DFT results

indium gallium oxide (amorphous, 1 In per 5 Ga), O atom (bonded to 3 Ga; 2.72 Å from the defect) at an O vacancy holding two H (charge +2; as one H on metal and a hydroxyl; the missing O was bonded to 3 Ga; nearest metals Ga at 1.9 Å, Ga at 1.9 Å, Ga at 3.1 Å, Ga at 3.8 Å and Ga at 3.9 Å) by DFT-r2SCAN (remark: not checked against measurements; a learned potential made the glass; without the cell's charged background, about 0.2 eV higher per unit of positive charge; with the core hole its sign may differ) -> initial-state O 1s core-level binding energy shift relative to the O average in the defect-free film 0.43 eV, ΔE<sub>B</sub>(O 1s, initial state) with respect to the same site in the defect-free cell 0.49 eV
amorphous In-Ga oxide (In:Ga = 1:2), O atom (bonded to 1 In and 2 Ga; 3.43 Å from the defect) at interstitial H (charge -1; as H on metal; nearest metals Ga at 1.8 Å, In at 2.0 Å, In at 2.1 Å, Ga at 3.0 Å and Ga at 3.6 Å) by DFT-r2SCAN (remark: not checked against measurements; a learned potential made the glass; usually not the lowest form at this charge; without the cell's charged background, about 0.2 eV higher per unit of positive charge; with the core hole its sign may differ) -> initial-state O 1s core-level binding energy shift relative to the O average in the defect-free film -0.06 eV, ΔE<sub>B</sub>(O 1s, initial state) with respect to the same site in the defect-free cell -0.01 eV